the reaction Si(CH3)(OC(CH3)(CHC(CH3)(O)))* → acac* + SiCH3* on Ni(111), acac: acetylacetonate by harmonic transition-state theory on r²SCAN+rVV10//rev-vdW-DF2 (remark: the same calculation in rev-vdW-DF2 missed its lab check on barriers; the saddle has no imaginary mode on a rigid slab) → log10(kf/s⁻¹) at 200 °C 5.8, log10(kf/s⁻¹) at 300 °C 7.0, log10(kf/s⁻¹) at 400 °C 7.8, log10 kb (s⁻¹ per site, unit coverages) at 300 °C 8.2
cyclo[C(CHC)CHCHCHCHCH]* + O* → cyclo[C(CC)CHCHCHCHCH]* + OH* on Mo(111) by harmonic transition-state theory on r²SCAN+rVV10//rev-vdW-DF2 (remark: the same calculation in rev-vdW-DF2 missed its lab check on barriers) → log10 of the site-normalized forward rate constant in s⁻¹ at unit coverages, 200 °C -0.4, log10 of the site-normalized forward rate constant in s⁻¹ at unit coverages, 300 °C 2.1, log10 of the site-normalized forward rate constant in s⁻¹ at unit coverages, 400 °C 3.8, log10 kb (s⁻¹ per site, unit coverages) at 300 °C 5.0
reaction Ir(MeCp)(cod)* → Ir(MeCp)* + cod* on Ir(211), cod: 1,5-cyclooctadiene by harmonic transition-state theory on RPBE//rev-vdW-DF2 (remark: DFT didn't follow the whole path; an earlier saddle may be higher) → log10(kf/s⁻¹) at 200 °C 4.9, log10(kf/s⁻¹) at 300 °C 6.4, log10(kf/s⁻¹) at 400 °C 7.5, log10 kb (s⁻¹ per site, unit coverages) at 300 °C -12.6, log10 of the reactive sticking probability at 300 °C -3.2
loss of one H atom from adsorbed CH3C(CH)O to the Cu(111) surface, leaving CH3C(C)O* and H* by harmonic transition-state theory on rev-vdW-DF2 (remark: this method missed its lab check on barriers) → log10(kf/s⁻¹) at 200 °C -0.7, log10(kf/s⁻¹) at 300 °C 1.8, log10(kf/s⁻¹) at 400 °C 3.5, log10 kb (s⁻¹ per site, unit coverages) at 300 °C 8.0
bond scission in Mo(NH)(OH)Cl* to give Mo(NH)Cl* and OH* on a β-Mo2N(001) slab terminated by Mo and N atoms by harmonic transition-state theory on RPBE//rev-vdW-DF2 → log10(kf/s⁻¹) at 200 °C 6.9, log10(kf/s⁻¹) at 300 °C 7.9, log10(kf/s⁻¹) at 400 °C 8.6, log10 kb (s⁻¹ per site, unit coverages) at 300 °C 9.9
H atom transfer from adsorbed CH2CC to the Al-terminated Al3Ta(110) surface, leaving CHCC* by harmonic transition-state theory on RPBE//rev-vdW-DF2 → log10(kf/s⁻¹) at 200 °C 1.3, log10(kf/s⁻¹) at 300 °C 3.4, log10(kf/s⁻¹) at 400 °C 4.8, log10 kb (s⁻¹ per site, unit coverages) at 300 °C 2.1
I atom transfer from adsorbed SiBrI2 to the Si-terminated Mo3Si(110) surface, leaving SiBrI* by harmonic transition-state theory on r²SCAN+rVV10//rev-vdW-DF2 (remark: the same calculation in rev-vdW-DF2 missed its lab check on barriers) → log10(kf/s⁻¹) at 200 °C 10.7, log10(kf/s⁻¹) at 300 °C 11.0, log10(kf/s⁻¹) at 400 °C 11.3, log10 kb (s⁻¹ per site, unit coverages) at 300 °C 11.0
reaction Co(iPr-amd)2* → Co(CH3CH(CH2)NC(CH3)NCH(CH3)CH3)(iPr-amd)* + H* on Co/Si-terminated CoSi(100), iPr-amd: N,N'-diisopropylacetamidinate by harmonic transition-state theory on RPBE//rev-vdW-DF2 (remark: close to its periodic image, so may depend on the cell's size; may be bound too weakly, as this method favours another spin; the barrier may be too low, as DFT didn't follow the whole path) → log10(kf/s⁻¹) at 200 °C 6.6, log10(kf/s⁻¹) at 300 °C 7.6, log10(kf/s⁻¹) at 400 °C 8.2